When a (10-10) film of ZrGe (about 10 Å thick) is calculated with PW91 (remark: doubtful), the DOS within ~0.2 eV of E_F is 0.291 states/eV per atom.
When ordered AlP0.6Sb0.4 (space group R3m) is calculated with PET-MAD-S 1.6 (machine-learned potential), the volume per atom is 23.9 Å³/atom.